Simulation summary

Task: estimate the WC result for TiTaNbIr (space group F-43m).
Answer: electronic DOS in a window of about ±0.2 eV centered on the Fermi energy 0.747 states/eV per atom and mean Fermi speed 3.681 10⁵ m/s

Task: estimate the HSE06 hybrid DFT result for W2P3 (space group P-6m2).
Answer: electronic DOS in a window of about ±0.2 eV centered on the Fermi energy 0.178 states/eV per atom

Q: What does r2SCAN+rVV10 give for LaIr₃Ni₂ (space group P6/mmm)?
A: The electronic DOS in a window of about ±0.2 eV centered on the Fermi energy is 0.815 states/eV per atom.

Task: estimate the DFT-LDA result for Au₃BiTe₄ (space group C2/m) (at the lattice parameters of Ag₃BiTe₄).
Answer: electronic DOS in a window of about ±0.2 eV centered on the Fermi energy 0.357 states/eV per atom